First-principles data

PBEsol predicts that Y2MnNi4P3 (yttrium manganese nickel phosphide) (space group P-4m2) has a magnetic moment per atom of 0.33 μB/atom.
vdW-DF2 predicts that the Fe-Co-Ga compound FeCo2Ga (space group Fm-3m) has a magnetic moment per atom of 1.26 μB/atom. Experimentally, FeCo2Ga (Fm-3m) has a saturation moment per atom of 1.3 μB (low temperature compared to Tc, SQUID magnetometry).
PBEsol predicts that the Mn-Fe-Co compound Mn5Fe2Co3 (space group P4/mmm) (+2% biaxial strain in the (100) plane, other dimensions held) has a magnetic moment per atom of 1.80 μB/atom.
EV93 predicts that MgTiVO4 (magnesium titanium vanadium oxide) (space group Cm) (remark: not the ground state) has a magnetic moment per atom of 0.34 μB/atom.
PBEsol gives Ir3Co4Rh (space group P4mm) (at 6 GPa) a magnetic moment per atom of 0.67 μB/atom.
r2SCAN-L predicts that Co8Fe4AlSi3 (cobalt iron aluminum silicide) (space group Pm-3m) has a magnetic moment per atom of 1.41 μB/atom.
PBEsol predicts that La3MnSb5 (lanthanum manganese antimonide) (space group P63/mcm) has a magnetic moment per atom of 0.37 μB/atom.
r2SCAN+rVV10 predicts that Mo2Se2Te4V (space group P3m1) has a magnetic moment per atom of 0.12 μB/atom.
LDA gives the Sr-Mn-In compound SrMnIn3 (space group Pm-3m) (+1% uniaxial strain along [001]) a magnetic moment per atom of 0.00 μB/atom.
HSE06 gives Al2FeIr2MnNb2 (space group P-4m2) a magnetic moment per atom of 0.13 μB/atom.
WC gives the Mn-Fe-Pd-Ni compound MnFePdNi (space group P2/m) (remark: not the ground state) a magnetic moment per atom of 1.80 μB/atom.
PBEsol predicts that Ir3Mn4PtRh4Si4 (space group P-43m) has a magnetic moment per atom of 1.16 μB/atom.
LDA gives CuFO (space group Pna21) a magnetic moment per atom of 0.00 μB/atom.
LDA gives BaFe2Se4 (barium iron selenide) (space group I4/m) (remark: not the ground state) a magnetic moment per atom of 0.00 μB/atom.
vdW-DF-C09 predicts that Co7Al2 (space group P-3m1) (spins ferromagnetic) has a magnetic moment per atom of 1.05 μB/atom.
r²SCAN gives Co2PtPd8 (space group C2/m) a magnetic moment per atom of 0.64 μB/atom.